NiAl (Pm-3m), free-standing 1.86 nm thick (100) film, 13 atomic layers, both faces Al-terminated; r2SCAN meta-GGA (remark: not checked against measurements); energy ΔE above the bulk crystal at T = 0 K with Al metal as the reservoir for atoms in excess of stoichiometry: 0.117 eV per atom; 0 K surface excess energy per nominal area with a metallic Al reservoir for off-stoichiometric atoms: 1.49 J/m²
clean (110) surface of tungsten, reaction Hf(OtBu)4 → Hf(OtBu)3* + OtBu* (Hf(OtBu)4 = tetrakis(tert-butoxo)hafnium) at a full inhibitor layer of butanethiol (bound by BuSH → C4H9* + S* + ½ H2; 2.7 per nm²), less one molecule per cell,, 1.48 nm² supercell; rev-vdW-DF2//r2SCAN+rVV10 (remark: not checked against measurements; from a constrained structure, not a true saddle; the inhibitors move aside, over an unknown barrier); apparent activation energy relative to the separated reactants: 0.37 eV; barrier height measured from the adsorbed state: 1.41 eV; ΔETS = ETS(with inhibitor) − ETS(without inhibitor), best site on each surface: 2.61 eV
am-InGaZnO4, O atom (bonded to 1 In, 1 Ga and 2 Zn; 3.07 Å from the defect) at interstitial H (charge +1; as a hydroxyl; nearest metals Ga at 2.4 Å, Zn at 2.4 Å, Zn at 2.5 Å, Zn at 2.8 Å and Ga at 2.9 Å); LAK on r2SCAN geometries (remark: such values missed their lab check; a learned potential made the glass; the sign means little, as η is near 1); C_Q (e²qQ/h) of ¹⁷O: -3.13 MHz
Si0.5Ge0.5(100)-(2×1), with one F on each dimer atom, etch step (*Ge)SiF3 + H(g) → *Ge• + SiHF3(g) (H• breaking the last Si-Ge back bond, from the Si side; once the site has reacted with 2 F2), at a site where one Si atom starts bonded to F at 1.56, F at 1.59, F at 1.59, Ge at 2.36 Å, 1.22 nm² cell; rev-vdW-DF2//r2SCAN+rVV10 (remark: not checked against measurements; one random arrangement of the alloy); ΔE_ads before reaction (negative if bound): -0.06 eV; reaction energy at infinite separation of both reactants and products: -1.90 eV
Cu(hfac)(vtms) adsorbed on Al-terminated θ-CuAl2(001) precovered with 5.5 CH3 per nm², 1.83 nm² cell, hfac: hexafluoroacetylacetonate, vtms: vinyltrimethylsilane, SiC5H12; rev-vdW-DF2 (remark: this method missed its lab check on clean surfaces; the surface itself rearranges; the layer rearranges into a higher form than its reference, and a lower one may exist; it may split as it lands); surface binding energy of the adsorbate, Eb (negative if bound): -2.16 eV; ΔΔE_ads vs. clean surface (positive = weaker binding): 1.19 eV
AlMe2Cl adsorbed on bare α-quartz SiO2(0001), closed by siloxane bridges, coverage 0.70 per nm², intact; CCSD(T)-corrected RPA+rSE//r2SCAN+rVV10 (remark: not checked against measurements; counts from the monomer, though the vapour can be largely dimers); adsorption energy, negative when adsorption is favourable: -0.52 eV
tetragonal (P42/nmc) phase of Hf0.5Zr0.5O2 doped with Zn on 3.12% of cation sites, with 1.56% of the O sites vacant for charge compensation, -2% biaxial strain relative to the polar phase's (001) plane, lowest-energy orientation for this phase, one Zr16Hf15ZnO63 SQS cell; r2SCAN+rVV10 (remark: not checked against measurements); shortest axis of the pseudocubic unit cell: 4.937 Å; length of the middle pseudocubic axis: 5.138 Å; longest pseudocubic lattice constant: 5.204 Å
Rh(PF3) adsorbed on Rh(111) with a precoverage of 3.0 PF3 nm⁻², surface cell area 1.01 nm²; rev-vdW-DF2; minimum Rh-Rh bond length between adsorbate and surface: 2.53 Å; r(Rh–P) within the adsorbate: 2.15 Å; r(F–P) within the adsorbate: 1.58 Å
the reaction Me-amd* + H2O* → HMe-amd* + OH* on Ni(111), HMe-amd: N,N'-dimethylacetamidine, Me-amd: N,N'-dimethylacetamidinate; optB88-vdW//rev-vdW-DF2 (remark: not checked against measurements); reaction energy relative to isolated adsorbed species, without coadsorbate interactions: -0.16 eV
3-hexyne adsorbed on Si(100)-(2×1), with one OH and one H on each dimer, and every OH on the same side of the row, coverage 0.85 per nm², reacted: 2 of its C on 1 Si, inserted into a surface bond, and in the surface 1 Si-Si bond opened; rev-vdW-DF2//r2SCAN+rVV10 (remark: not checked against measurements; other products may be lower); reactive adsorption energy from the gas (negative if exothermic): -1.79 eV
θ-Al2O3 (C2/m), vacancy-fluorine pair (VO–FO), at the global minimum of its migration energy profile; r2SCAN meta-GGA (remark: a doubtful electronic state; not checked against measurements); P_min (q = +1, EF at VBM), lowest principal value of the elastic dipole tensor Pij (P > 0 for expansion): -4.6 eV; middle eigenvalue of the elastic dipole tensor, charge state +1, EF at the valence band maximum (positive for lattice expansion): -0.9 eV; P1 in the +1 charge state for EF = Ev (elastic dipole principal values ordered P1 ≥ P2 ≥ P3, positive for dilatation of the crystal): 2.2 eV
4H-CSi (P6_3mc), copper substituting for silicon (CuSi), 4H polytype, 1×10²⁰ cm⁻³ neutral defects on hexagonal Si sites, 3 unpaired electrons each, within the RTA at 300 K; PBEsol (partly with r2SCAN force constants) + T-matrix and Boltzmann transport (remark: the same calculation in r2SCAN missed its lab check; leaves out scattering by the defect's spin or reorientation; from a small supercell, whose images affect the defect strongly); ν at 50% cumulative κL: 2.6 THz; phonon mean-free-path threshold below which 50% of heat conduction occurs: 1300 nm
a-In–Ga–Zn–O with cation ratio In:Ga:Zn = 1:1:2, O atom (bonded to 1 In, 1 Ga and 2 Zn; 3.02 Å from the defect) at an O vacancy holding one H (charge -1; as H on metal; the missing O was bonded to 1 In, 1 Ga and 2 Zn; nearest metals Zn at 1.9 Å, Zn at 1.9 Å, In at 2.5 Å, Ga at 2.9 Å and In at 3.4 Å); LAK on r2SCAN geometries (remark: such values missed their lab check; a learned potential made the glass; it may ionize in a larger cell; metals trap two of the electrons, and in HSE06 such forms are almost never as stable as charge +1; includes a lasting rearrangement of the glass); C_Q (e²qQ/h) of ¹⁷O: 3.28 MHz
H/Mo(111) adlayer system with atomic H, surface cell area 1.2 nm²; r2SCAN+rVV10//rev-vdW-DF2; adsorbate formation energy averaged over the layer, 0.8 nm⁻², with the chemical potential set by H2(g): -0.68 eV; adsorbate formation energy averaged over the layer, 2.5 nm⁻², with the chemical potential set by H2(g): -0.71 eV; adsorbate formation energy averaged over the layer, 5.8 nm⁻², with the chemical potential set by H2(g): -0.73 eV; adsorbate formation energy averaged over the layer, 8.3 nm⁻², with the chemical potential set by H2(g): -0.68 eV; adsorbate formation energy averaged over the layer, 11.6 nm⁻², with the chemical potential set by H2(g): -0.65 eV; adsorbate formation energy averaged over the layer, 14.1 nm⁻², with the chemical potential set by H2(g): -0.61 eV
TaCp(CO)2 adsorbed on Si-terminated TaSi2(10-12); rev-vdW-DF2 (remark: the surface itself rearranges); net Bader charge of the adsorbate: -0.84 e; ΔWF on adsorption, 2.04 nm² per adsorbate: -0.40 eV; maximum harmonic vibrational wavenumber of the adsorbate: 3159 cm^-1
Ta(OH)2 → Ta(OH) + OH (gas phase); ωB97M-V//ωB97X-D3(BJ) (remark: not checked against measurements; a ground state's spin is unsure); ΔE_diss(0 K): 5.86 eV
the gas-phase dissociative electron attachment e⁻ + InMe(dmae) → InMe + dmae⁻, dmae: 2-dimethylaminoethoxo; B2GP-PLYP-D3(BJ)//ωB97X-D3(BJ) (remark: not checked against measurements); 0 K thermochemical limit for the reaction: 0.68 eV
p(2×2)-O/Ir(111) (0.25 ML, fcc hollow), surface Ir atom (bonded to 9 Ir; 1.3 Å below the surface's top heavy atom; one of 4 alike); r2SCAN+rVV10; length of the shortest iridium–iridium bond: 2.68 Å; longest Ir–Ir bond: 2.71 Å
adatom of Se on the Se face on free-standing monolayer MoSSe (Janus 2H); r2SCAN+rVV10 (remark: not checked against measurements); E^f[X^0] with μ_Se fixed at bulk elemental Se: 1.33 eV
single Ti atom on freestanding monolayer 1H-MoS2 with a V_Mo defect; r2SCAN+rVV10 (remark: not checked against measurements; the atom falls into the opening, which then holds it; leaving the opening costs more); Eb for penetration through the sheet, from the landing site: 0.00 eV
Al at the coincidence interface of Cu(111) with Ti(0001), one solute atom per 0.66 nm², matched at 4:3 surface cells, rotated by 30°, Ti strained by -0.6% and -0.6%; RPBE (remark: the same calculation in r2SCAN missed its lab check; an idealized interface, with no sites tried inside the Ti; the conductor would break within itself first); free-surface minus interface segregation energy per solute atom (Rice-Wang, negative = embrittling), with the solute on the Cu fracture surface: -0.01 eV
NiSi (Pnma), interstitial phosphorus atom (P_i), most stable site, P takes a site of Ni and pushes that atom out, P next to 3 Ni and 4 Si, host Ni displaced off the lattice sites; r2SCAN meta-GGA; minimum P-Ni distance: 2.14 Å; minimum P-Si distance: 2.22 Å; distance from P to the nearest ideal Ni lattice site (vacant): 0.54 Å
*SiCl2CH3 → *CH3 + *SiCl2 on the Si-terminated (112) facet of tetragonal-phase MoSi2; optB88-vdW//rev-vdW-DF2 (remark: the same calculation in rev-vdW-DF2 missed its lab check; only an estimate, as no saddle converged); reaction barrier measured from the adsorbed reactant: 1.14 eV
an adatom of B on free-standing monolayer 2H-WS2; rev-vdW-DF2 (remark: the same atoms are lower as another defect; such values missed their lab check); (+1/0) donor level above the valence band: 1.00 eV; (+1/0) donor level below the conduction band: 0.86 eV; ε(+1/0) − E_vac: -4.93 eV; (0/-1) acceptor level above the valence band: 1.82 eV; (0/-1) acceptor level below the conduction band: 0.05 eV; ε(0/-1) − E_vac: -4.11 eV
SiON wet-etch step in which HF cleaves the Si-N bond of the model cluster Si(OSiH3)(NH2)2-NHSiH3 in water, 1 M etchant, 3 more waters treated explicitly, associative channel; ωB97M-V/SMD//B3LYP-D4 (remark: this method missed its lab check); complexation free energy at 25 °C (reactant complex minus separated reactants): 13.2 kJ mol⁻¹; Gibbs energy of activation Δ‡G for TS1 measured from the isolated reactants (formation of the Si-F bond, 25 °C): 15.4 kJ mol⁻¹; ΔG for forming the first intermediate, an adduct, from the separate reactants at 25 °C: -41.8 kJ mol⁻¹; TS2 free energy at 25 °C referenced to infinitely separated reactants (Si-O bond forming, 2 H transfers): 26.6 kJ mol⁻¹; G(INT2, adduct) − G(separated reactants) at 25 °C: -62.1 kJ mol⁻¹; relative free energy ΔG of the adduct INT3 at 25 °C with the separated reactants as reference: -21.0 kJ mol⁻¹
monoclinic HfO2 (P2_1/c), missing hafnium atom (VHf), total magnetic moment 0 μB for q = -2 and 1 μB for q = -3, metastable configuration at q = -2; r2SCAN meta-GGA (remark: one charge is never the lowest (negative U)); offset ΔQ of the potential energy curve minima for charge states -2 and -3: 6.38 amu^½ Å; maximum atomic displacement between charge states -2 and -3: 0.90 Å
amorphous MoO3 with 4.1 OH per nm² (a model of molybdenum's native oxide), reaction C3H9OSi* + H2O → C3H10OSi + OH* at a full inhibitor layer of (dimethylamino)trimethylsilane (bound by SiMe3(NMe2) + H* → SiC3H9* + C2H7N; 2.7 per nm²), 1.46 nm² cell; r2SCAN+rVV10 (remark: this method missed its lab check on layers' densities and losses; one patch of a glass that a learned potential made); final-state energy with products adsorbed, relative to reactants at infinite separation: -0.07 eV; reaction energy including product desorption, relative to the separated reactants: 0.73 eV; E_des of the gaseous product: 0.80 eV
beta-Si3N4 (P63/m), Mn on Si's site, net spin 3 μB at charge 0 and 4 μB at charge -1; HSE06 hybrid DFT; offset ΔQ of the potential energy curve minima for charge states 0 and -1: 1.20 amu^½ Å; maximum atomic displacement between charge states 0 and -1: 0.12 Å
free pair of neutral copper and krypton atoms, lowest-lying state found, central collision (b = 0), energy in the centre-of-mass frame; scalar-relativistic ωB97M-V (remark: not checked against measurements); internuclear separation at closest approach for E = 1000 eV: 0.588 Å; internuclear separation at closest approach for E = 3000 eV: 0.4089 Å
aqueous [Fe(NH2OH)(H2O)5]²⁺ ion, octahedral, quintet, ligand bound by 1 O on N, protonated at amine N; ligand, in any protonation state: hydroxylamine; B3LYP-D4/C-PCM with no outer waters; bond length r(O-H) at the H bearing the most positive charge: 0.971 Å; zero-point energy correction: 432.9 kJ mol⁻¹; coordination number of iron: 6
atomic Cl adsorbed on bare Ru(10-10), coverage 1.09 per nm²; rev-vdW-DF2 (remark: the same calculation in r2SCAN+rVV10 missed its lab check); adsorption energy, negative when adsorption is favourable: -4.04 eV; Ead referenced to 0.5 Cl2: -2.63 eV
neutral aqueous hydrolysis of Ga(OH)2(H2O)–PH2 (a cluster mimicking GaP) at the Ga–P bond, pure-water hydrolysis, 6 explicit water molecules added; LC-ωPBE-D3(BJ)/SMD//B3LYP-D4 (remark: this method missed its lab check; the change with temperature is unreliable; the metal has fewer neighbors than in many solids, so may react far more easily than its film; the metal may hold too few waters; ωB97M-V's barriers on metals are below measured ones); log10 of the Eyring rate constant per bond (s⁻¹) in pure water at 80 °C: 5.1; log10 of the Eyring rate constant per bond (s⁻¹) in pure water at 160 °C: 4.5